Simulation summary

r2SCAN + one-dimensional multiphonon theory with HSE06 coupling run on silicon, substitutional indium neighboring substitutional sulfur, net spin 0 μB at charge +1 and 1 μB at charge 0 (remark: from an extrapolated curve; other routes probably dominate; such values missed their lab check badly, and real capture can be far faster) finished: direct multiphonon capture cross-section at 300 K (electron capture at charge +1) = 1.1e-14 cm²
DD-r2SCAN + one-dimensional multiphonon theory with HSE06 coupling run on tetragonal SrTiO3 (I4/mcm), Re on Ti's site, net spin 2 μB at charge +1 and 3 μB at charge 0 (remark: the carrier changes its orbital on the way; depends on the cell's size; may include a distortion of the host itself; such values missed their lab check badly, and real capture can be far faster) finished: direct multiphonon capture cross-section at 300 K (electron capture at charge +1) = 1.2e-14 cm²
DD-r2SCAN + one-dimensional multiphonon theory with HSE06 coupling run on beta-Ga2O3 (C2/m), Ca on Ga's site next to a vacancy of O, on the O site with 3 Ga neighbours at a mean 1.91 Å and the Ga site with 6 O neighbours at a mean 2.00 Å, net spin 0 μB at charge +1 and 1 μB at charge 0 (remark: one charge is never the lowest (negative U); one vibration describes it poorly; from an extrapolated curve; other routes probably dominate; such values missed their lab check badly, and real capture can be far faster) finished: direct multiphonon capture cross-section at 300 K (electron capture at charge +1) = 5.7e-15 cm²
HISS + one-dimensional multiphonon theory with HSE06 coupling run on α-alumina, zirconium at the aluminum position, net spin 1 μB at charge 0 and 2 μB at charge -1 (remark: depends on where the coupling is taken; such values missed their lab check badly, and real capture can be far faster) finished: direct multiphonon capture cross-section at 300 K (electron capture at charge 0) = 5.6e-16 cm²
r2SCAN + one-dimensional multiphonon theory with HSE06 coupling run on m-hafnium oxide, interstitial hydrogen atom neighboring an oxygen interstitial, net spin 1 μB at charge 0 and 0 μB at charge -1 (remark: one charge is never the lowest (negative U); the host also self-traps holes; from an extrapolated curve; near or past the s-wave limit, so it only shows fast capture; such values missed their lab check badly, and real capture can be far faster) finished: direct multiphonon capture cross-section at 300 K (hole capture at charge -1) = 2.7e-14 cm²
HSE06 + one-dimensional multiphonon theory run on IGZO (P2/m), aluminum at the gallium position neighboring lithium at the zinc position, with its cations ordered, net spin 1 μB at charge 0 and 0 μB at charge -1 (remark: the pair isn't bound at some charges; the carrier changes its orbital on the way; from an extrapolated curve; near or past the s-wave limit, so it only shows fast capture; such values missed their lab check badly, and real capture can be far faster) finished: direct multiphonon capture cross-section at 300 K (hole capture at charge -1) = 4.7e-14 cm², direct multiphonon capture cross-section at 150 K (hole capture at charge -1) = 6.1e-14 cm², direct multiphonon capture cross-section at 450 K (hole capture at charge -1) = 4.2e-14 cm², direct multiphonon capture coefficient at 300 K (hole capture at charge -1) = 3.9e-07 cm³/s, activation energy of the capture cross-section near 300 K (hole capture at charge -1) = -0.01 eV
HSE06 + one-dimensional multiphonon theory run on monoclinic zirconia, carbon at the oxygen position, on the O site with 3 Zr neighbours at a mean 2.09 Å, net spin 1 μB at charge +1 and 0 μB at charge 0, in a metastable form at charge 0 (remark: one charge is never the lowest (negative U); other routes probably dominate; depends on where the coupling is taken; such values missed their lab check badly, and real capture can be far faster) finished: direct multiphonon capture cross-section at 300 K (electron capture at charge +1) = 2.5e-17 cm², direct multiphonon capture cross-section at 150 K (electron capture at charge +1) = 2.6e-17 cm², direct multiphonon capture cross-section at 450 K (electron capture at charge +1) = 3.3e-17 cm², direct multiphonon capture coefficient at 300 K (electron capture at charge +1) = 1.7e-10 cm³/s, activation energy of the capture cross-section near 300 K (electron capture at charge +1) = 0.01 eV
HISS + one-dimensional multiphonon theory with HSE06 coupling run on 3C-SiC (F-43m), Co on Si's site, net spin 0 μB at charge +1 and 1 μB at charge 0 (remark: such values missed their lab check badly, and real capture can be far faster) finished: direct multiphonon capture cross-section at 300 K (hole capture at charge 0) = 4.5e-18 cm²
DD-r2SCAN + one-dimensional multiphonon theory with HSE06 coupling run on magnesium oxide, cobalt at the magnesium position, net spin 3 μB at charge 0 and 2 μB at charge -1 (remark: other routes probably dominate; such values missed their lab check badly, and real capture can be far faster) finished: direct multiphonon capture cross-section at 300 K (electron capture at charge 0) = 1.1e-20 cm²
HISS + one-dimensional multiphonon theory with HSE06 coupling run on wurtzite AlN (P63mc), Au on Al's site, net spin 3 μB at charge +1 and 2 μB at charge 0 (remark: other routes probably dominate; depends on where the coupling is taken; such values missed their lab check badly, and real capture can be far faster) finished: direct multiphonon capture cross-section at 300 K (hole capture at charge 0) = 5.8e-20 cm²
HSE06 + one-dimensional multiphonon theory run on rutile TiO2 (P42/mnm), Ir on Ti's site, net spin 0 μB at charge -1 and 1 μB at charge -2 (remark: depends on the cell's size; from an extrapolated curve; such values missed their lab check badly, and real capture can be far faster) finished: direct multiphonon capture cross-section at 300 K (electron capture at charge -1) = 4.9e-16 cm², direct multiphonon capture cross-section at 150 K (electron capture at charge -1) = 3.4e-16 cm², direct multiphonon capture cross-section at 450 K (electron capture at charge -1) = 5.9e-16 cm², direct multiphonon capture coefficient at 300 K (electron capture at charge -1) = 6.1e-09 cm³/s, activation energy of the capture cross-section near 300 K (electron capture at charge -1) = 0.01 eV
r2SCAN + one-dimensional multiphonon theory with HSE06 coupling run on A-type lanthanum oxide, copper at the lanthanum position, net spin 0 μB at charge 0 and 1 μB at charge -1 (remark: it has rearranged away from the named sites; such values missed their lab check badly, and real capture can be far faster) finished: direct multiphonon capture cross-section at 300 K (electron capture at charge 0) = 1.8e-24 cm²
HISS + one-dimensional multiphonon theory with HSE06 coupling run on zinc oxide, magnesium at the zinc position neighboring an oxygen vacancy defect, net spin 1 μB at charge +1 and 0 μB at charge 0 (remark: one charge is never the lowest (negative U); the pair isn't bound at some charges; from an extrapolated curve; near or past the s-wave limit, so it only shows fast capture; such values missed their lab check badly, and real capture can be far faster) finished: direct multiphonon capture cross-section at 300 K (electron capture at charge +1) = 4.2e-12 cm²
DD-r2SCAN + one-dimensional multiphonon theory with HSE06 coupling run on gallium nitride, fluorine at the nitrogen position neighboring germanium at the gallium position, net spin 0 μB at charge +3 and 1 μB at charge +2 (remark: one charge is never the lowest (negative U); the pair isn't bound at some charges; one vibration describes it poorly; from an extrapolated curve; near or past the s-wave limit, so it only shows fast capture; such values missed their lab check badly, and real capture can be far faster) finished: direct multiphonon capture cross-section at 300 K (electron capture at charge +3) = 4.1e-12 cm²
DD-r2SCAN + one-dimensional multiphonon theory with HSE06 coupling run on HZO (Pc), titanium at the hafnium position, net spin 1 μB at charge -1 and 2 μB at charge -2 (remark: from an extrapolated curve; such values missed their lab check badly, and real capture can be far faster) finished: direct multiphonon capture cross-section at 300 K (electron capture at charge -1) = 9.6e-17 cm²